| Crystal | Symmetry | System | Method | ω_E (stiffest axis, all other atoms clamped) [1/cm] | Single-atom vibrational frequency along the axis of intermediate stiffness with all other atoms frozen [1/cm] | Lowest principal Einstein frequency of the atom with the rest of the lattice held fixed [1/cm] |
|---|---|---|---|---|---|---|
| wurtzite AlN | P63mc | Hf on Al's site next to O on N's site, charge 0, Cs symmetry, atom: the defect's O, with 3 Al and 1 Hf as neighbours | DFT (r2SCAN) | 698 | 583 | 413 |
| wurtzite BeO | P6₃mc | B_Be-F_O pair, charge +1, Cs symmetry, atom: the defect's B, with 3 O as neighbours | DFT (r2SCAN) | 776 | 754 | 734 |
| cubic GaAs | - | C_As-Liᵢ pair, charge 0, C3v symmetry, atom: the defect's C, with 4 Ga and 1 Li as neighbours | DFT (r2SCAN) | 527 | 506 | 505 |
| wurtzite ZnO | - | Ag_Zn-N_O pair, charge -1, C3v symmetry, atom: the defect's N, with 3 Zn and 1 Ag as neighbours | DFT (r2SCAN) | 590 | 590 | 418 |
| HfZrO₄ | Pc | Si_Hf-V_O pair, polar orthorhombic phase, Hf and Zr in alternate (001) planes, charge +2, at a 3-fold site of O, C1 symmetry, atom: the defect's Si, with 4 O as neighbours | DFT (r2SCAN) | 599 | 582 | 533 |
| 3C-SiC | F-43m | C_Si-P_Si pair, 3C polytype, charge +1, Cs symmetry, atom: the defect's P, with 4 C as neighbours | DFT (r2SCAN) | 521 | 512 | 481 |
| wurtzite GaN | P63mc | P on N's site next to interstitial N, charge 0, Cs symmetry, atom: the defect's N, with 1 P and 3 Ga as neighbours | DFT (r2SCAN) | 851 | 718 | 390 |
| cubic Y₂O₃ | Ia-3 | N_O-N_O pair, charge +1, C2 symmetry, atom: the other of the defect's two N, with 1 N and 3 Y as neighbours | DFT (r2SCAN) | 782 | 413 | 275 |